Ga2Al2As3Sb (space group C2, No. 5) | DFT-PBEsol | hole conductivity effective mass (directional harmonic mean): 0.139 m₀ | GH: 37.77 GPa | Young's modulus (Voigt–Reuss–Hill average): 95.02 GPa | Poisson's ratio (Voigt–Reuss–Hill average): 0.258 | Vickers hardness HV from an empirical formula: 5.703 GPa
Mg2PtO4 (space group Pbam, No. 55) | DFT (r2SCAN) (remark: without LO-TO splitting) | highest phonon wavenumber at q = 0 (without LO–TO splitting): 649 cm^-1
HfCoZn (space group Cmcm, No. 63) | DFT-PBEsol | formation enthalpy: -0.4 eV per atom
Ti3Pt3SnSi2 (space group Imm2, No. 44) | DFT-PBEsol | formation enthalpy: -0.9 eV per atom
Rb2CsNbS4 (space group I-42m, No. 121) | DFT-PBEsol | density: 2.721 g cm⁻³ | ⟨dNN⟩: 2.659 angstrom | unit cell dimension a: 7.316 angstrom | length of lattice vector c: 11.97 angstrom | average S-site bond length (first coordination sphere): 2.277 angstrom
NiRhSi4 (space group P4/mmm) | RPA@r2SCAN | energy of mixing ΔE_mix (reference states: NiSi2 and RhSi2, both in space group Fm-3m): -39.71 meV/atom
Si3CGe2 (space group I-4m2, No. 119), -3.6% axial strain in the [110] direction | HSEsol | lowest zone-center optical phonon frequency (negative if imaginary): 89.21 cm^-1
Ca2MgS3 (space group P-3m1, No. 164) | hybrid DFT (HSE06) | calculated direct band gap: 4.455 eV
MgSc2SiO6 (space group R-3) | PET-OMat-S (machine-learned potential) (remark: without LO-TO splitting) | highest phonon wavenumber at q = 0 (without LO–TO splitting): 721 cm^-1
Cd4Se2STe (space group Cmmm, No. 65) | DFT-PBEsol (remark: without LO-TO splitting) | highest phonon wavenumber at q = 0 (without LO–TO splitting): 195 cm^-1
Ni3Co (space group Pm-3m, No. 221), in the unit cell of Ni3Sn | HISS (remark: doubtful: the run may have ended in a false, metastable or unconverged electronic or spin state) | net spin moment: 1.2 μ_B/atom [experimental value: unstrained Ni3Co (Fm-3m): saturation moment per atom 0.9 μB (extrapolated to 0 K and infinite field, magnetic induction)]
NaH3N3C3O3Cl (space group R3m), -1.5% biaxial strain in the (0001) plane | DFT (r2SCAN) (remark: without LO-TO splitting) | highest phonon wavenumber at q = 0 (without LO–TO splitting): 3282 cm^-1
NaLiTlSb (space group R3m, No. 160) | SCAN | D(E) averaged from about 0.2 eV below to about 0.2 eV above EF: 0.104 states/eV per atom
TiGaSi (space group Cmcm, No. 63), +1.6% [010] uniaxial strain, lateral dimensions fixed | DFT-PBEsol | lowest zone-center optical phonon frequency (negative if imaginary): 103.9 cm^-1
Ca3Cd2P4 (space group C2/m, No. 12) | DFT-PBEsol | average volume per atom: 21 Å^3/atom
Nb2NiRh3Al6 (space group I4mm) | DFT-PBEsol | average volume per atom: 14 Å^3/atom